First-principles data

At the HSE06@PBE level, the Ge1 O4 Sn1 (0 1 0) surface in Cmmm (6.6 Å film) shows a computed band gap of 2.89 eV.
At the DFT (LDA) level, a 2D form of B1 N1 in Fmm2 (2 layers) shows an ionization energy of 6.05 eV.
At the DFT-PBEsol level, the half-Heusler YNiBi (1 1 0) surface in F-43m (9.0 Å film) shows an electron affinity of 3.22 eV.
According to DFT-PBEsol, In3Al2GaZn3O12 in Cm (remark: doubtful) has a hole mass (harmonic mean over directions) of 1.512 m_e.